DFT results

Compound  Case  Method  Remark  Nitrogen absorption energy (gas reference: NH3 minus 3/2 H2, negative for exothermic uptake) [eV]  E_rel with respect to N_ads [eV]
N at a subsurface interstitial site of W(110)  1.8 N atoms/nm², most stable site up to 2.15 Å deep  BEEF-vdW on rescaled rev-vdW-DF2 geometries  the same calculation in rev-vdW-DF2 missed its lab check on pure metals  1.67  2.68